Formula & Space group & Case & Functional & Result \\
\hline
BaPt3Si2 & P6/mmm & - & DFT (PBEsol) & lowest optical phonon at the zone centre (negative if imaginary) -48.65 cm⁻¹ \\
L12 Ni$_3$Au & - & keeping the AuCu$_3$ lattice & hybrid DFT (HSE06) & lowest optical phonon at the zone centre (negative if imaginary) 124.0 cm⁻¹ \\
SnMg$_3$S$_2$Te$_2$ & P3m1 & at p = 6 GPa & DFT (r2SCAN) & lowest optical phonon at the zone centre (negative if imaginary) -48.59 cm⁻¹ \\
CdAg$_2$GeS$_4$ & I$\bar{4}$ & biaxially strained by +0.75% in the (001) plane & hybrid DFT (HSE06) & lowest optical phonon at the zone centre (negative if imaginary) 33.54 cm⁻¹ \\
GaBiO$_3$ & Cm & - & MACE-MPA-0 (machine-learned potential) & lowest optical phonon at the zone centre (negative if imaginary) 74.41 cm⁻¹ \\
Sr2SnI6 & C2/m & +3% biaxial strain in the (001) plane, other dimensions held & DFT-LDA & lowest optical phonon at the zone centre (negative if imaginary) 11.47 cm⁻¹ \\
Cd$_2$Mg$_2$Cs$_4$As$_3$P & Fmm2 & - & PET-MAD-S 1.6 (machine-learned potential) & lowest optical phonon at the zone centre (negative if imaginary) 55.82 cm⁻¹ \\
AlB2-type niobium diboride & P6/mmm & biaxially strained by +0.8% in the (10$\bar{1}$0) plane & PBEsol+SOC & lowest optical phonon at the zone centre (negative if imaginary) 416.2 cm⁻¹ \\
CuSr$_2$O$_2$F$_2$ & I4/mmm & - & DFT (r2SCAN) & lowest optical phonon at the zone centre (negative if imaginary) 41.54 cm⁻¹ \\
Ru$_2$LaGe$_2$ & I4/mmm & - & optB88-vdW & lowest optical phonon at the zone centre (negative if imaginary) 102.6 cm⁻¹ \\
SnPbLa$_2$O$_6$ & R$\bar{3}$ & - & PET-MAD-S 1.6 (machine-learned potential) & lowest optical phonon at the zone centre (negative if imaginary) 71.86 cm⁻¹ \\
V$_2$Se & P4/nmm & - & HSE06+D3(BJ) & lowest optical phonon at the zone centre (negative if imaginary) -70.96 cm⁻¹ \\
iodine monobromide (IBr) & P2$_1$/c & at p = 1 GPa & rVV10 & lowest optical phonon at the zone centre (negative if imaginary) 23.35 cm⁻¹ \\
AlGa$_2$N$_3$ & I$\bar{4}$m2 & at p = 7.5 GPa & DFT (PBEsol) & lowest optical phonon at the zone centre (negative if imaginary) 175.4 cm⁻¹; mean lattice thermal conductivity at 300 K 141.9 W/(m K); lattice thermal conductivity across the c axis at 300 K 160.6 W/(m K); mean lattice thermal conductivity at 300 K with a single isotope of each element 157.4 W/(m K) \\
RhScTe & F$\bar{4}$3m & - & DFT (PBEsol) & lowest optical phonon at the zone centre (negative if imaginary) 175.7 cm⁻¹; mean lattice thermal conductivity at 300 K 15.00 W/(m K); mean lattice thermal conductivity at 300 K with a single isotope of each element 15.34 W/(m K) \\
antiperovskite Mg$_3$NBi & - & - & DFT-LDA & lowest optical phonon at the zone centre (negative if imaginary) 142.8 cm⁻¹ \\
InY$_5$N$_6$ & P2/m & biaxially strained by +1.6% in the (010) plane & DFT (PBEsol) & lowest optical phonon at the zone centre (negative if imaginary) 71.00 cm⁻¹ \\
BiVO$_5$ & C2/c & biaxially strained by -0.75% in the (001) plane & DFT (r2SCAN) & lowest optical phonon at the zone centre (negative if imaginary) 32.01 cm⁻¹; mean electronic relative permittivity 4.627; long-wavelength refractive index (mean over directions) 2.151 \\
Be$_2$Hg$_2$CdO$_5$ & R3m & - & CHGNet 0.3.0 (machine-learned potential) & lowest optical phonon at the zone centre (negative if imaginary) -69.11 cm⁻¹ \\
chalcopyrite TlCuTe$_2$ & - & biaxially strained by -1.5% in the (001) plane & DFT (PBEsol) & lowest optical phonon at the zone centre (negative if imaginary) 36.00 cm⁻¹ \\
B2 RhAl & Pm-3m & +1% biaxial strain in the (111) plane & DFT-LDA & lowest optical phonon at the zone centre (negative if imaginary) 277.3 cm⁻¹ \\
CdSiN$_2$ & I$\bar{4}$2d & at p = 15 GPa & DFT (PBEsol) & lowest optical phonon at the zone centre (negative if imaginary) 128.7 cm⁻¹; mean electronic relative permittivity 5.602; long-wavelength refractive index (mean over directions) 2.367; birefringence (extraordinary less ordinary index) -0.065 \\
Ca3AlO & Pm-3m & - & SOGGA & lowest optical phonon at the zone centre (negative if imaginary) 149.2 cm⁻¹ \\
TlNaSe$_2$ & R$\bar{3}$m & - & PET-OMat-S (machine-learned potential) & lowest optical phonon at the zone centre (negative if imaginary) 46.68 cm⁻¹ \\